DFT results

r2SCAN with semicore states predicts that an O atom (bonded to 2 In and 1 Ga at 1.85 to 2.10 Å) in a-InGaZnO (In:Ga:Zn = 3:2:1) (undefected host, quenched structure no. 4) (remark: such values missed their lab check; a learned potential made the glass) has a quadrupole coupling C_Q of ¹⁷O of 5.83 MHz.

LAK on r2SCAN geometries gives an O atom (bonded to 2 In and 1 Ga; 3.52 Å from the defect) at an O vacancy holding one H (charge -1; as H on metal; the missing O was bonded to 2 Ga and 1 Zn; nearest metals Ga at 1.5 Å, Ga at 1.5 Å, Zn at 2.1 Å, Zn at 3.5 Å and Zn at 3.6 Å) in amorphous In-Ga-Zn oxide (In:Ga:Zn = 1:4:1) (remark: such values missed their lab check; a learned potential made the glass; metals trap two of the electrons, and in HSE06 such forms are almost never as stable as charge +1) a quadrupole coupling C_Q of ¹⁷O of 5.07 MHz.

HSE06 on r2SCAN geometries predicts that an O atom (bonded to 2 Ga and 2 Zn; 3.04 Å from the defect) at interstitial H (charge -1; as H on metal; nearest metals Zn at 1.6 Å, Zn at 1.8 Å, Ga at 3.1 Å, Ga at 3.1 Å and Zn at 3.3 Å) in amorphous Ga-Zn oxide (Ga:Zn = 1:1) (remark: such values missed their lab check; a learned potential made the glass; usually not the lowest form at this charge) has a quadrupole coupling C_Q of ¹⁷O of -3.13 MHz.

r2SCAN predicts that an O atom (bonded to 2 Ga; to 2 Ga and 1 Zn without the defect; 3.59 Å from the defect) at an O vacancy (charge 0; the missing O was bonded to 2 Ga and 1 Zn; nearest metals Ga at 1.4 Å, Ga at 1.6 Å, Zn at 2.3 Å, Ga at 2.8 Å and Ga at 3.2 Å) in amorphous gallium-zinc oxide (5:1 Ga:Zn) (remark: such values missed their lab check; a learned potential made the glass) has a quadrupole coupling C_Q of ¹⁷O of -4.68 MHz and a field-gradient asymmetry η of 0.84.